{"formula": "LaNi₂Si₂", "sg": "I4/mmm", "case": "r2SCAN-relaxed structure", "xc": "LAK + Boltzmann transport with a constant relaxation time", "remark": "the same calculation in r2SCAN missed its lab check on Hall coefficients for a constant mean free path", "ordinary R_H (B ∥ a, B → 0, 295 K) [×10⁻¹⁰ m³/C]": 1.84, "low-field ordinary Hall coefficient R_H at 295 K for B ∥ c [×10⁻¹⁰ m³/C]": -1.83, "295 K ordinary Hall coeff. (low field, avg. over directions, − for electrons, + for holes) [×10⁻¹⁰ m³/C]": 0.620}
{"formula": "gas-phase dissociative electron attachment e⁻ + CH3CF=CH2 → CH2=CF⁻ + CH3", "case": "parent molecule: 2-fluoropropene", "xc": "PBE0-D3(BJ)//ωB97X-D3(BJ)", "remark": "not checked against measurements", "thermochemical threshold at 0 K [eV]": 3.14}
{"formula": "F on O's site in amorphous Ga-Zn oxide (Ga:Zn = 1:1)", "case": "at an O site originally bonded to Ga at 1.83 Å, Ga at 1.88 Å, Zn at 1.99 Å", "xc": "DD-PBE0", "remark": "a learned potential made the glass; not checked against measurements; one site in one model", "V_O filling energy per ½F₂ (charge 0 vacant, +1 occupied, ε_F at the CBM, negative if energy is released) [eV]": -3.51, "V_O filling energy per ½F₂ (charge +2 vacant, +1 occupied, ε_F at the CBM, negative if energy is released) [eV]": -5.90}
{"formula": "the gas-phase reaction CoCp(CO) + Si(OH)2(OSiH3)2 → CoH(OSi(OH)(OSiH3)2)Cp(CO)", "case": "second reactant: a molecular model of a geminal silanol; surface modeled: silica", "xc": "PW6B95-D3(BJ)//ωB97X-D3(BJ)", "remark": "not checked against measurements", "enthalpy of activation at 298 K (singlet pathway, from separated reactants) [kJ mol⁻¹]": 86.8}
{"formula": "bare Ru(0001)", "case": "full inhibitor layer of trimethylamine (bound by NMe3 → C3H8N* + ½ H2), 1.57 nm² cell, 3.2 molecules per nm²", "xc": "r2SCAN+rVV10", "work function [eV]": 2.68}
{"formula": "gas-phase dissociative electron attachment e⁻ + Ti(vinyl)Cl3 → Ti(vinyl)Cl2⁻ (rearranged) + Cl", "xc": "PBE0-D3(BJ)//ωB97X-D3(BJ)", "remark": "not checked against measurements", "thermochemical threshold at 0 K [eV]": 2.43}
{"formula": "amorphous indium gallium oxide with an atomic In:Ga ratio of 3:1", "case": "O atom (bonded to 3 In and 1 Ga at 1.91 to 2.36 Å), pristine, quenched model 1", "xc": "LAK on r2SCAN geometries", "remark": "such values missed their lab check; a learned potential made the glass", "¹⁷O quadrupolar coupling constant C_Q [MHz]": 3.36}
{"formula": "clean amorphous HfO₂ surface", "case": "etch step CH3F(g) → CH3 (on 1 O) + F (on 1 Hf) (CH3F breaking its C-F bond), 1.19 nm² supercell", "xc": "HSE06-D3(BJ)//r2SCAN+rVV10", "remark": "not checked against measurements; one patch of a glass that a learned potential made", "adsorption energy before reaction (negative if bound) [eV]": -0.96, "reaction energy relative to the separated reactants [eV]": -1.90}